DFT results

When Re substituting for Si in orthorhombic SiSe2 (Ibam) (1 in 16) is calculated with r2SCAN, the M_tot per cell is 1 μB and the maximum site-projected spin moment is 0.573 μB.
When Se incorporated on the P sublattice (Se_P) in KMoPO5Cl (P4/nmm) (1/4 substitution) is calculated with r2SCAN (remark: doubtful: two programs disagree under PBEsol), the substitutional energy is 5.97 eV.